{"compound": "monoclinic Ge2 O5 Zn1", "space_group": "C2/c", "method": "r2SCAN meta-GGA", "energy of formation [eV/atom]": -1.78}
{"compound": "hexagonal As1 Se3 Sn1", "space_group": "P6_3mc", "system": "2D form, 3-layer", "method": "DFT-LDA", "remark": "doubtful", "work function [eV]": 5.08}
{"compound": "tetragonal Be1 Ge1 Sb2 (110) surface", "space_group": "I-42d", "system": "8.2 Å thick film", "method": "r²SCAN+D3(BJ)", "ionization energy [eV]": 4.77}
{"compound": "hexagonal ordered Ta0.6Nb0.4N", "space_group": "P-6m2", "system": "neutral Ta on the Nb site, pure-element reservoirs, 40-atom supercell", "method": "PET-OMat-S (machine-learned potential)", "defect formation energy [eV]": -0.11}
{"compound": "triclinic CaSi2O5", "system": "Bi-on-Si substitution (site 2 of 5), 1 in every 8 substituted", "method": "r2SCAN meta-GGA", "calculated widest gap near the Fermi level [eV]": 4.483, "calculated gap between filled and empty levels [eV]": 0.338}
{"compound": "rhombohedral C3 Cr2 N1 Ti2 (11-20) surface", "space_group": "R-3m", "system": "5.9 Å thick film", "method": "r2SCAN meta-GGA", "mean distance to the nearest neighbour [Å]": 1.935, "distance between the film's outermost nuclei [Å]": 4.477, "shortest distance between two atoms [Å]": 1.840}
{"compound": "La2 O1 S2", "system": "thin (010)-oriented layer, ca. 8 Å thick, in the ordered crystal's own setting", "method": "HISS", "calculated smallest direct gap [eV]": 3.473}
{"compound": "CoPt3", "space_group": "R-3m", "system": "(11-20) surface, 4.1 Å film", "method": "MEAM (force field)", "surface energy [J/m2]": 2.10}
{"compound": "Hf5Cu3", "space_group": "P4/mmm", "system": "neutral Cu vacancy (13-fold site), 32-atom cell, Hf-rich", "method": "DFT (PBEsol)", "defect formation energy [eV]": 0.99}
{"compound": "Nb3Se4", "space_group": "P63/m", "method": "N12", "density of states within about 0.4 eV of the Fermi level [states/eV per atom]": 0.474}
{"compound": "PdNiAu2Sn6", "space_group": "P21/c", "system": "(010) surface, 12.8 Å film", "method": "HSE06 hybrid DFT", "work function [eV]": 4.32}
{"compound": "rhombohedral Hg2 Se2 Te3 Zn3 (11-20) surface", "space_group": "R3m", "system": "4.3 Å thick film", "method": "PBEsol+U", "remark": "doubtful: it includes the strain energy of another functional's geometry", "surface energy [J/m2]": 0.23}
{"compound": "monoclinic Cu4 Pt3", "space_group": "C2/m", "method": "r²SCAN+SOC", "remark": "doubtful: it includes the strain energy of another functional's geometry", "energy of formation [eV/atom]": -0.12}
{"compound": "orthorhombic ordered W1.5Mo1.5Al", "space_group": "Pmm2", "system": "In-on-Al substitution (site 1 of 2), 1 in every 8 substituted", "method": "HSE06 hybrid DFT", "substitution energy [eV]": 1.89}
{"compound": "orthorhombic scandium(III) sulfide (Sc2S3)", "space_group": "Fddd", "system": "Se-on-S substitution (site 2 of 2), 1 in every 24 substituted", "method": "r2SCAN meta-GGA", "lattice constant a [Å]": 7.438, "lattice constant b [Å]": 10.42, "lattice constant c [Å]": 22.16, "mean distance from the doped site to its 4 nearest neighbours [Å]": 2.674, "change in volume per atom [%]": 0.537}
{"compound": "ScCu4P2", "space_group": "R-3m", "system": "(11-20) surface, 3.9 Å film", "method": "HSE06 hybrid DFT", "work function [eV]": 4.32}
{"compound": "tetragonal La1 Pt2 Ti1 Zn1 (100) surface", "space_group": "I-4m2", "system": "8.1 Å thick film", "method": "DFT (PBEsol)", "work function [eV]": 3.71}
{"compound": "hexagonal Co1 In3 Y8", "space_group": "P6_3mc", "system": "neutral missing Y atom (site 4 of 4), pure-element reservoirs, 24-atom supercell", "method": "r²SCAN+rVV10", "remark": "doubtful: it includes the strain energy of another functional's geometry", "defect formation energy [eV]": 2.47}
{"compound": "tetragonal Al1 Ta2 W1", "space_group": "P4/mmm", "method": "r2SCAN meta-GGA", "lattice constant a [Å]": 3.335, "lattice constant c [Å]": 6.034, "density [g/cm³]": 14.17, "mean distance to the nearest neighbour [Å]": 2.794, "mean distance from Ta to its 14 nearest neighbours [Å]": 2.984}
{"compound": "monoclinic In1 Ir1 (100) surface", "space_group": "C2/m", "system": "12.0 Å thick film", "method": "HSE03", "calculated band gap [eV]": 0.00}
{"compound": "monoclinic Mo1 Pt2 S5 Te1", "space_group": "Cm", "method": "r²SCAN+rVV10", "remark": "doubtful", "mean electron mass [m_e]": 0.32}
{"compound": "monoclinic Al1 B3 N2 P2", "space_group": "Cm", "system": "2D form, 1L", "method": "G0W0+BSE", "binding energy of the lowest direct exciton [eV]": 1.060, "energy of the lowest bright exciton [eV]": 2.912}
{"compound": "chalcopyrite silver indium telluride", "system": "Sb-on-Ag substitution, 1 in every 8 substituted", "method": "r2SCAN meta-GGA", "substitution energy [eV]": 2.82}
{"compound": "hexagonal Bi2 Ga1 Hf3 Zr3 (10-10) surface", "space_group": "P-62m", "system": "6.6 Å thick film", "method": "HSE06 hybrid DFT", "remark": "doubtful: it includes the strain energy of another functional's geometry", "surface energy [J/m2]": 1.53}